Simulation summary

Within DFT (PBE), HfTiNbN3 (Imm2) (+3% shear strain between [010] and [100]) is found to have a calculated VBM–CBM gap of 0.00 eV.

ZrSi (Cmmm) was studied in AM05, where its calculated VBM–CBM gap equals 0.00 eV. Experimentally, ZrSi (phase not stated) has a band gap of 0 eV (metallic, no gap).

Within PW91, ordered Cd0.875Zn0.125Se (P3m1) is found to have a calculated VBM–CBM gap of 0.72 eV.

NaMgAs (P4/nmm) (+1.2% isotropic strain within the (001) plane) was studied in PBE0@PBE, where its calculated VBM–CBM gap equals 2.24 eV.